{"formula": "hcp Ru(0001) / 45.6 O atoms nm⁻² / hcp Ru(0001)", "case": "stack order bottom → top, close-packed rows ∥", "xc": "PBEsol + Landauer transport", "remark": "the same calculation in r2SCAN missed its lab check on sharp joins of pure metals; an idealized interface; its magnetic state is unsure; a lower structure may exist", "spin-up specific resistance [fΩ m²]": 6.05, "AR_↓ [fΩ m²]": 6.05}
{"formula": "Mn at the Σ5 (210)[001] symmetric tilt grain boundary in bcc Mo", "case": "substituting for Mo, 1.13 solute atoms per nm²", "xc": "PBEsol + Landauer transport", "remark": "the same calculation in r2SCAN missed its lab check on pure metals' clean boundaries; what a magnetic solute adds depends strongly on the functional; the functionals differ on the solute's moment; may not be converged", "spin-up specific resistance [fΩ m²]": 1.77, "AR_↓ [fΩ m²]": 1.75}
{"formula": "Mn at the Σ13 (320)[001] symmetric tilt grain boundary in fcc Cu", "case": "substituting for Cu, 4.34 solute atoms per nm²", "xc": "LDA + Landauer transport", "remark": "the same calculation in r2SCAN missed its lab check on pure metals' clean boundaries; what a magnetic solute adds depends strongly on the functional; may not be converged", "spin-up specific resistance [fΩ m²]": 0.303, "AR_↓ [fΩ m²]": 0.899}